DFT results

Task: estimate the ωB97X-D3(BJ) result for gaseous Ir(PF3)3 (name: tris(trifluorophosphine)iridium).
Answer: stockholder (Hirshfeld) charge on Ir -0.19 e, least positive Hirshfeld charge on one trifluorophosphine ligand 0.06 e, most positive Hirshfeld charge on one trifluorophosphine ligand 0.07 e, Hirshfeld N$_α$ − N$_β$ for the Ir atom 0.62, lowest Hirshfeld spin population on one trifluorophosphine ligand 0.12 and highest Hirshfeld spin population on one trifluorophosphine ligand 0.13

Task: estimate the ωB97X-D3(BJ) result for gaseous IrO2I⁻ (doublet, anion of: iododioxoiridium).
Answer: stockholder (Hirshfeld) charge on Ir 0.14 e, Hirshfeld charge per O atom -0.42 e, stockholder (Hirshfeld) charge on I -0.31 e, Hirshfeld N$_α$ − N$_β$ for the Ir atom 0.56, Hirshfeld spin density on each oxygen atom 0.23 and Hirshfeld N$_α$ − N$_β$ for the I atom -0.01